Simulation summary

WCoRu3 [Cm, monoclinic] by PET-OMat-S (machine-learned potential) (remark: without LO-TO splitting) → highest zone-center phonon 213 cm-1
Y2CuPtGa4Al8 [I4/mmm, tetragonal] by SevenNet-l3i5 (machine-learned potential) (remark: without LO-TO splitting) → highest zone-center phonon 325 cm-1
Ti5CuAl4 [P4/mmm] by EAM (force field) (remark: without LO-TO splitting) → highest zone-center phonon 288 cm-1
FeCo6Pd [Pmm2, orthorhombic] by EAM (force field) (remark: without LO-TO splitting) → highest zone-center phonon 305 cm-1
Ni5TlP [P4/mmm, tetragonal] by SevenNet-l3i5 (machine-learned potential) (remark: without LO-TO splitting) → highest zone-center phonon 325 cm-1
Sr2ZrO2S2 [I4/mmm] by PBEsol (remark: without LO-TO splitting) → highest zone-center phonon 470 cm-1
W8Re [I4/mmm, tetragonal] by PBEsol (remark: without LO-TO splitting) → highest zone-center phonon 199 cm-1
In3Ga3Sb5As [Pm, monoclinic] by PET-MAD-S 1.6 (machine-learned potential) (remark: without LO-TO splitting) → highest zone-center phonon 234 cm-1
LaAuPb [P63mc, hexagonal], [1-100], [0001] shear strain component = +2.25% by PBEsol (remark: without LO-TO splitting) → highest zone-center phonon 137 cm-1
Pu [Fddd, orthorhombic], +2.4% equibiaxial strain in (010) by PBEsol (remark: without LO-TO splitting) → highest zone-center phonon 182 cm-1
SrPdCl6 [R-3, rhombohedral] by LDA (remark: without LO-TO splitting) → highest zone-center phonon 351 cm-1
InGa6As5Bi2 [Imm2, orthorhombic] by PET-MAD-S 1.6 (machine-learned potential) (remark: without LO-TO splitting) → highest zone-center phonon 262 cm-1
Rb2AsSiH [P21/m, monoclinic] by PBEsol (remark: without LO-TO splitting) → highest zone-center phonon 1701 cm-1
Nb2TiMo [P4/mmm, tetragonal] by PBEsol (remark: without LO-TO splitting) → highest zone-center phonon 255 cm-1
Al6PAs2Sb3 [Cm, monoclinic] by PET-MAD-S 1.6 (machine-learned potential) (remark: without LO-TO splitting) → highest zone-center phonon 389 cm-1
Hf2TaMn3 [R-3m, rhombohedral] by PBEsol (remark: without LO-TO splitting) → highest zone-center phonon 323 cm-1